4H-SiC [P6_3mc], Al–O defect pair (Al_Si–O_i), 4H polytype, charge 0, spin 1/2, on the quasi-cubic site of Si, about Cs symmetry, nucleus: Si with 1 O at 1.67 Å and 3 C at 1.83 to 1.85 Å, 2.63 Å from the atom with the most spin; HSE06; atomic spin population (Voronoi partitioning): 0.014 electrons; s contribution to the site's PAW-sphere spin magnetisation: 0.005 electrons; local p-channel spin population (PAW-sphere projection): 0.008 electrons; d-orbital spin population in the atom's PAW sphere: 0.004 electrons
diamond cubic Si, Al–Pt defect pair (Al_Si–Pt_Si), charge 0, spin 1/2, about C1 symmetry, nucleus: Si with 4 Si at 2.35 to 2.36 Å, 3.78 Å from the atom with the most spin; r2SCAN on HSE06 geometries; atomic spin population (Voronoi partitioning): 0.026 electrons
cubic C [Fd-3m], F substitutional (F_C), charge 0, spin 3/2, about C3v symmetry, nucleus: F with 1 C at 1.35 Å, part of the defect, 2.02 Å from the atom with the most spin; r2SCAN on HSE06 geometries (remark: a state with opposed spins is lower; not HSE06's ground state); atomic spin population (Voronoi partitioning): 0.191 electrons
sinoite (Si2N2O), H–H defect pair (H_i–H_i), charge +1, spin 1/2, about C1 symmetry, nucleus: Si with 1 O at 1.62 Å and 3 N at 1.72 to 1.73 Å, 2.72 Å from the atom with the most spin; DD-PBE0 on HSE06 geometries (remark: this charge is never the stable one); atomic spin population (Voronoi partitioning): -0.002 electrons
monoclinic HfO2 [P21/c], C on O's site, charge -1, spin 1/2, on the O site with 4 Hf at a mean 2.20 Å, about C1 symmetry, nucleus: Hf with 6 O at 2.05 to 2.29 Å and 1 C at 2.18 Å, 2.18 Å from the atom with the most spin; HSE06 (remark: this charge is never the stable one); atomic spin population (Voronoi partitioning): 0.018 electrons; s contribution to the site's PAW-sphere spin magnetisation: 0.001 electrons; local p-channel spin population (PAW-sphere projection): 0.002 electrons; d-orbital spin population in the atom's PAW sphere: 0.009 electrons
β-Si3N4 [P6_3/m], O–vacancy defect pair (O_N–V_N), charge -1, spin 1/2, on the N site with 3 Si at a mean 1.73 Å and the N site with 3 Si at a mean 1.74 Å, about Cs symmetry, nucleus: Si with 3 N at 1.73 to 1.78 Å and 1 Si at 2.33 Å, 2.33 Å from the atom with the most spin, mean of 2 alike; HSE06; atomic spin population (Voronoi partitioning): 0.040 electrons; s contribution to the site's PAW-sphere spin magnetisation: -0.004 electrons; local p-channel spin population (PAW-sphere projection): -0.003 electrons; d-orbital spin population in the atom's PAW sphere: 0.007 electrons
α-quartz SiO2, H interstitial defect (H_i), charge 0, spin 1/2, about C2 symmetry, nucleus: Si with 4 O at 1.61 to 1.62 Å, 2.47 Å from the atom with the most spin, mean of 2 alike; r2SCAN on HSE06 geometries (remark: this charge is never the stable one); atomic spin population (Voronoi partitioning): -0.001 electrons
bixbyite In2O3, Cu incorporated on the In sublattice (Cu_In), charge 0, spin 1, on the In site with 6 O at a mean 2.18 Å, about S6 symmetry, nucleus: In with 6 O at 2.13 to 2.24 Å, 3.81 Å from the atom with the most spin, mean of 6 alike; PBEsol on HSE06 geometries; atomic spin population (Voronoi partitioning): 0.003 electrons
rutile TiO2 [P42/mnm], interstitial H, charge 0, spin 1/2, about C1 symmetry, nucleus: O with 3 Ti at 1.89 to 2.05 Å, 2.05 Å from the atom with the most spin; r2SCAN on HSE06 geometries; atomic spin population (Voronoi partitioning): 0.010 electrons
HfZrO4 [Pc], Ti on Hf's site, polar orthorhombic phase, Hf and Zr in alternate (001) planes, charge +1, spin 1/2, about C1 symmetry, nucleus: Zr with 7 O at 2.03 to 2.29 Å, 2.29 Å from the atom with the most spin; PBEsol on HSE06 geometries (remark: a lower, rearranged state exists); atomic spin population (Voronoi partitioning): -0.004 electrons
rutile SnO2, Mg incorporated on the Sn sublattice (Mg_Sn), charge -1, spin 1/2, about Cs symmetry, nucleus: Sn with 6 O at 2.06 to 2.07 Å, 4.82 Å from the atom with the most spin, mean of 2 alike; PBEsol on HSE06 geometries; atomic spin population (Voronoi partitioning): 0.000 electrons
ZB GaAs, antisite Ga on the As sublattice (Ga_As), charge +1, spin 3/2, about Td symmetry, nucleus: Ga with 4 Ga at 2.56 to 2.59 Å, part of the defect and with the most spin; r2SCAN on HSE06 geometries (remark: the ground state is unsure); atomic spin population (Voronoi partitioning): 0.718 electrons
m-ZrO2, La incorporated on the Zr sublattice (La_Zr), charge +1, spin 1, about C1 symmetry, nucleus: La with 7 O at 2.32 to 2.42 Å, part of the defect, 2.35 Å from the atom with the most spin; HSE06 (remark: a lower, rearranged state exists); atomic spin population (Voronoi partitioning): 0.036 electrons; s contribution to the site's PAW-sphere spin magnetisation: 0.005 electrons; local p-channel spin population (PAW-sphere projection): 0.024 electrons; d-orbital spin population in the atom's PAW sphere: 0.003 electrons; f component of the site's PAW-sphere spin magnetisation: 0.005 electrons
zinc-blende SiGe, H–O defect pair (H_i–O_i), an ordered alloy, charge 0, spin 1/2, about Cs symmetry, nucleus: Si with 4 Ge at 2.40 Å, 6.0 Å from the atom with the most spin, mean of 2 alike; DD-PBE0 on HSE06 geometries (remark: this charge is never the stable one); atomic spin population (Voronoi partitioning): 0.017 electrons